ScOsGe (10-10) (P-62m, hexagonal), 18.0 Å film by HSE06 => calculated band gap 0.0 eV
CrRh₂ (010) (Cmcm, orthorhombic), 13.7 Å film by LDA => calculated band gap 0.0 eV